Computed values

DD-r2SCAN gives the H–Zn complex (H_{i}–Zn_{Ga}) in gallium(III) antimonide (lowest-energy configuration for each charge state) (remark: not checked against measurements) a lowest eigenvalue of the elastic dipole tensor in charge state 0 (positive for lattice expansion) of 3.4 eV, a P2 (q = 0), elastic dipole tensor eigenvalue with P1 ≤ P2 ≤ P3 (positive for expansion) of 3.4 eV and a largest principal value of the elastic dipole tensor in charge state 0 (positive for lattice expansion) of 4.6 eV.